When dissociation of adsorbed C2H6 into C2H5* and H* on Si-terminated t-MoSi2(112) (tetragonal) is calculated with optB88-vdW//rev-vdW-DF2 (remark: not checked against measurements), the reaction energy E_rxn, non-interacting separate adsorbates is -0.78 eV.

We ran RPBE//rev-vdW-DF2 on the reaction W(OH)Cl4* → WOCl4* + H* on W(110) (remark: this method puts whole depositions too far uphill) and found that its reaction energy E_rxn, non-interacting separate adsorbates is -0.69 eV.